compound & symmetry & system & functional & remark & work function φ [eV] \\
\hline
InSb$_2$Te$_4$ & R$\bar{3}$m, no. 166 & two-dimensional structure, 2L & r²SCAN & - & 4.6 \\
Ti$_2$NiAl$_3$ & - & (10$\bar{1}$0)-cut slab, thickness ≈ 9 Å, indices referred to the ordered cell, Cu substituted for the outermost Al & WC & - & 3.7 \\
SrPtAuAl5 & Imm2 & (100) surface, 8.2 Å film & HSE06 & - & 4.1 \\
IrRh2Zn & I4/mmm & (100) surface, 7.6 Å film & optPBE-vdW & - & 5.2 \\
NbWMo4 & Cmm2 & (100) surface, 9.5 Å film & PBEsol & - & 4.1 \\
MoVSe$_2$Te$_2$ & Pm, no. 6 & two-dimensional structure, 3L & r2SCAN+rVV10 & doubtful & 5.7 \\
CoPt$_3$Ni$_2$ & C2/m, no. 12 & (100) surface, 6.5 Å slab & r2SCAN+rVV10 & - & 5.0 \\
TiPd$_4$Al$_3$ & R$\bar{3}$m, no. 166 & (11$\bar{2}$0) surface, 6.5 Å slab & r2SCAN+SOC & - & 4.6 \\
IrCoNi$_2$Al$_4$ & I4mm, no. 107 & (100) surface, 6.0 Å slab & r²SCAN & - & 4.9 \\
VWRu & - & (100)-cut slab, thickness ~8 Å, Fe replacing the outermost Ru atoms & r²SCAN & doubtful & 3.8 \\
CaNiGe & P4/nmm, no. 129 & (100) surface, 10.3 Å slab & r²SCAN & - & 3.3 \\
CoPt5 & Cmmm & (100) surface, 7.7 Å film & PBEsol & - & 5.5 \\
SrLaPt$_2$P$_2$ & P$\bar{3}$m1, no. 164 & (11$\bar{2}$0) surface, 8.3 Å slab & r2SCAN+SOC & - & 3.7 \\
TiPt$_2$Cu & P4/mmm, no. 123 & (110) surface, 9.1 Å slab & HSE06 & - & 4.8 \\
YVGe & P4/nmm, no. 129 & (001) surface, 7.6 Å slab & r²SCAN & - & 2.4 \\
Sc$_3$RhNi$_2$ & P4/mmm, no. 123 & (101) surface, 9.0 Å slab & SCAN+rVV10 & - & 3.6 \\
TiNbMo2N4 & P-6m2 & (11-20) surface, 7.1 Å film & r2SCAN+SOC & - & 3.8 \\
Ti$_3$IrCo$_2$ & P$\bar{3}$m1, no. 164 & (10$\bar{1}$0) surface, 11.0 Å slab & PBEsol & - & 4.0 \\
Sc$_3$P$_2$ & Pnma, no. 62 & (010) surface, 3.7 Å slab & r²SCAN & - & 3.1 \\
MgZrAg & P4/nmm, no. 129 & (101) surface, 12.6 Å slab & optB88-vdW & - & 3.1 \\
PtCoGe & - & (010)-cut slab, thickness ≈ 9 Å, indices referred to the ordered cell, Ir substituted for the outermost Co & r²SCAN & - & 5.1 \\
LaZn3Si & I4mm & (100) surface, 6.2 Å film & r²SCAN & - & 3.6 \\
CuGa2Te4 & I-42m & (101) surface, 10.3 Å film & r2SCAN+D4+SOC & - & 5.3 \\
Mg$_2$Pd$_2$Ga$_3$ & C2/m, no. 12 & (001) surface, 12.4 Å slab & MS-PBEl & - & 4.0 \\
Sc$_3$BiTe$_2$ & Immm, no. 71 & (001) surface, 6.2 Å slab & r²SCAN & - & 3.1 \\
Zr$_2$TiCu & - & (110)-cut slab, thickness ~11 Å, Mn replacing the outermost Cu atoms & PBEsol & - & 3.8 \\
La$_3$Zn$_2$ & I4/mmm, no. 139 & (101) surface, 3.7 Å slab & r2SCAN+rVV10 & - & 2.8 \\
CoSn & - & (10$\bar{1}$0)-cut slab, thickness ~10 Å, Pb replacing the outermost Sn atoms & BEEF-vdW & doubtful & 4.3 \\
TiPt$_7$ & I4/mmm, no. 139 & (100) surface, 9.7 Å slab & r²SCAN & - & 5.3 \\
MoAl$_4$ & I4/m, no. 87 & (101) surface, 12.4 Å slab & PBEsol & - & 4.2 \\
TiTaNiAu & P4mm, no. 99 & (110) surface, 9.0 Å slab & r2SCAN+rVV10 & - & 4.6 \\
MgHfZrPd & P4mm, no. 99 & (110) surface, 9.2 Å slab & r2SCAN+SOC & - & 3.9 \\